We ran PBEsol ΔSCF on r2SCAN+rVV10 geometries on a C atom (in C4H10O3P; bonded to 2 H and 2 C; C-C 1.52 Å) of reacted BuPO3H2 (split into C4H10O3P (on Si) and H (on O)) on dried amorphous SiO2, with strained, exposed Si and 1.4 free OH per nm² (coverage 0.69 per nm²) (remark: not checked against measurements; one small patch, and a learned potential made the glass; the surface is metastable, as it has a lower form; other products may be lower) and found that its core-level C 1s binding-energy shift (relative to C bonded to 2 H and 2 C in gaseous BuPO3H2, 1.52 and 1.52 Å from its heavy neighbours) is -0.03 eV.